Y5Ge2O12 (space group C2/m) was studied in r2SCAN, where its net spin moment equals 0.05 μ_B/atom.
Within r2SCAN, NiPt2Sn4 (space group R-3m) is found to have a computed energy band gap of 0.00 eV.
SnGe2Te4 (space group R-3m) was studied in rev-vdW-DF2, where its ΔHf equals -0.11 eV/atom.
Within r2SCAN, Re4Co3Ru (space group P-6m2) is found to have a modulus of rigidity (G) of 134 GPa and a modulus of elasticity of 349 GPa.
MgGe4S2 (space group R-3m) (wavelength: 850, thickness: 1500, diameter: 30, bias: 3, gap: HSE06, bands: hse06, electron mobility: 640, hole mobility: 277) was studied in a photodiode's simulation (drift-diffusion from r2SCAN and HSE06, with an input set by hand) (remark: with an input set by hand), where its photodiode f_3dB equals 24.06 GHz, its quantum efficiency under 850 nm illumination equals 94 %, its η × f_3dB equals 22.73 GHz and its photodiode saturation current density equals 2735.1 A/cm².
Within r2SCAN, Cu3Zn2Ga (space group P4/mmm) is found to have a Fermi velocity (RMS average) of 12.94 10⁵ m/s, a plasma energy along the a direction of 8.79 eV, an unscreened plasma frequency along b of 8.79 eV and a c-axis plasma frequency of 8.12 eV.
Within r2SCAN+rVV10, In2TiS5 (space group P-1) is found to have a volumetric mass density of 4.09 g cm⁻³, a signed distance to the hull of all other phases (positive above) of 74 meV/atom and an E_coh of 4.18 eV/atom.
Within r2SCAN, BaRu2B2 (space group I4/mmm) is found to have a B0 of 97 GPa.
Within r2SCAN, Ba2Ta5Nb10O32 (space group P1) is found to have a ΔHf of -2.96 eV/atom.
RuRh3In4 (space group Im-3m) was studied in PBEsol, where its intrinsic (phonon-limited) resistivity along the easy transport direction at 300 K equals 3.90 micro-ohm cm, its ratio of the resistivity along the least conductive direction to that along the most conductive equals 1.00, its ρph(77 K) from Ziman's resistivity formula equals 0.65 micro-ohm cm, its phonon-limited TCR at 300 K equals 0.356 % per K, its Drude transport lifetime τtr at T = 300 K equals 70.4 fs and its plasma frequency (PBEsol) equals 4.22 eV.
a (118)-oriented ScAl7P8 surface (space group P-4m2) was studied in r2SCAN, where its valence band maximum below the vacuum level equals 5.80 eV.
In the lab, ZnS (F-43m) shows a band gap of 3.66 eV (β). Within DD-RSH-CAM with spin-orbit coupling, zinc-blende ZnS (space group F-43m) is found to have a computed energy band gap of 4.05 eV.
ordered Hf0.25Zr0.75N (space group P3m1) was studied in r2SCAN, where its net spin moment equals 0.00 μ_B/atom.
Within r2SCAN, Pd3BH (space group R3c) is found to have a B0 of 158 GPa.
a (100)-oriented Cs4BaP surface (space group P4/nmm) was studied in r2SCAN, where its surface energy γ equals 0.13 J/m2.
ZnGe2Se (space group R3m) was studied in HSE06 with spin-orbit coupling where it matters, at 300 K, where its m*_DOS,e (HSE06) equals 0.48 m₀.